Computed values

At the RPBE level, niobium diffusing through bulk copper (remark: the same calculation in r2SCAN missed its lab check) shows an energy of the substitutional Nb above the most stable state of Nb there of 0.00 eV and an energy of the pair of substitutional Nb and a vacancy on Cu sites above the most stable state of Nb there of 0.96 eV.